Computed values

Calculations on LiGaMo4O8 (F-43m) with r2SCAN+U yield a shear modulus of 45 GPa and a Young's modulus of 121 GPa.